Calculated properties

Within r²SCAN on r²SCAN+rVV10 geometries, a free-standing (101) film of 6 cation layers cut from tetragonal (P42/nmc) ZrO2 (indexed on a 3.6 × 3.6 × 5.2 Å cell, 1×2 cell, bare, doped with 2 La for Zr and 1 O vacancy per 91 Å² cell, dopants in the second cation layer) (remark: the same calculation in r2SCAN+rVV10 missed its lab check; the doped film is only metastable with the dopants in the middle) is found to have a segregation energy from the film's middle (negative if favorable) of -0.728 eV per La. Within PBEsol on r²SCAN+rVV10 geometries, a free-standing (111) film of 6 cation layers cut from monoclinic (P21/c) Hf0.5Zr0.5O2 (Hf and Zr in alternate planes, bare, doped with 2 La for Hf and 1 O vacancy per 49 Å² cell, dopants in the second cation layer) (remark: the same calculation in r2SCAN+rVV10 missed its lab check) is found to have a segregation energy from the film's middle (negative if favorable) of -0.715 eV per La.